Computed values

r2SCAN run on HgI₂, Hg-site Cd in a sheet, substituted fraction x = 1/8 finished: VBM depth below vacuum = 6.74 eV
HSE06 run on MgCd4S5 in I-4m2, (100) surface, 4.1 Å film finished: VBM depth below vacuum = 6.64 eV
LDA run on AgBSe2, sheet finished: VBM depth below vacuum = 5.56 eV
rMS-RPBEl run on BiSrBaAt (11-20) in R3m, slab thickness = 10.0 Å finished: VBM depth below vacuum = 3.33 eV
PBEsol+D3(BJ) run on Cd2Hg2STe3 in R3m, (11-20) surface, 4.5 Å film finished: VBM depth below vacuum = 5.32 eV
HISS run on GdS2 in P21/c, (001) surface, 11.6 Å film finished: VBM depth below vacuum = 5.91 eV
PBEsol run on Ba₂H₃I (11-20) in P-3m1, slab thickness = 8.9 Å finished: VBM depth below vacuum = 3.79 eV
LDA run on AlInBP₃ (010) in Imm2, slab thickness = 3.7 Å finished: VBM depth below vacuum = 4.87 eV
PBEsol run on ScInS3, neutral S vacancy (next to 1 In and 2 Sc) in a sheet, 20-atom cell (remark: doubtful) finished: VBM depth below vacuum = 6.19 eV
HSE06+D3(BJ) run on Ta₃CSe₃ in R-3, ultrathin sheet, 1 ML finished: VBM depth below vacuum = 4.91 eV
HISS run on MgCdSSe in Cm, (010) surface, 6.3 Å film finished: VBM depth below vacuum = 6.93 eV
LDA run on MoCs₂OBr₅ (100) in I4mm, slab thickness = 3.7 Å finished: VBM depth below vacuum = 5.23 eV